Q: What does LDA give for the point defect Mo(Ga) in As1 Ga1 (1 in 16) (remark: doubtful: it includes the strain energy of another functional's geometry)?
A: The ΔE_sub is 3.1 eV.

Q: What does r2SCAN give for the point defect Sc(Y) in Ru1 Sn3 Y1 (I4mm) (1 in 5)?
A: The ΔE_sub is 1.2 eV.

Q: What does SCAN+rVV10 give for the point defect Pt(Ir) (next to 6 Hf, 4 Ir and 2 Mg) in Hf5 Ir6 Mg1 (C2/m) (1 in 12)?
A: The ΔE_sub is -0.1 eV.

Task: estimate the PBEsol result for the point defect Te(P) (next to 2 Al and 2 B) in Al3 B2 Ga1 P6 (C2) (1 in 18) (remark: doubtful).
Answer: ΔE_sub 1.4 eV

Q: What does HSE06 give for the point defect Hg(In) (site 3 of 3) in Al1 In6 P1 Sb6 (P1) (1 in 12)?
A: The ΔE_sub is 1.1 eV.

Task: estimate the HSE06 result for Zn substituting for Si in IrNiSi (F-43m) (1 in 8) (remark: doubtful).
Answer: ΔE_sub 3.0 eV

Task: estimate the PBEsol result for the point defect Al(Ge) (next to 2 Ge and 8 Ti) in Ge3 Ta1 Ti4 (C2/c) (1 in 12) (remark: doubtful: it relaxed to a cell whose proportions differ from the given one's by over 8%).
Answer: ΔE_sub 1.0 eV

Q: What does PBEsol give for the point defect F(P) in Mo1 P1 (P3m1) (1 in 18)?
A: The ΔE_sub is 1.3 eV.

Q: What does OFR2 give for the point defect La(Ba) in Ba2 Ga4 Pd3 Sn1 (C222) (1 in 6) (remark: doubtful: it includes the strain energy of another functional's geometry)?
A: The ΔE_sub is -0.7 eV.

Q: What does r2SCAN give for the point defect Zn(Ni) in Ca4 Ni1 (R-3m) (1 in 7)?
A: The ΔE_sub is -0.1 eV.

Task: estimate the r2SCAN+D3(BJ) result for the point defect Ge(C) in beta-CdC₂O₄ (1 in 8).
Answer: ΔE_sub 0.9 eV

Q: What does PBEsol give for Fe substituting for Cu in Hf4RhCu (P4/mmm) (1 in 4)?
A: The ΔE_sub is 0.2 eV.

Task: estimate the r2SCAN+D3(BJ) result for N substituting for S (site 1 of 6) in TaMoS3Te (Pm) (1 in 12).
Answer: ΔE_sub 2.1 eV

Task: estimate the r2SCAN result for the point defect Hg(In) (site 2 of 3) in In2 Pt3 (P6₃/mmc) (1 in 16) (remark: doubtful).
Answer: ΔE_sub 1.4 eV

Q: What does PET-OMat-S (machine-learned potential) give for Na substituting for Mo in TaMoN (P4/nmm) (1 in 8)?
A: The ΔE_sub is 3.9 eV.

Q: What does r2SCAN give for the point defect Ga(Ge) in Ge1 La1 Mn1 (P4/nmm) (1 in 8)?
A: The ΔE_sub is 0.6 eV.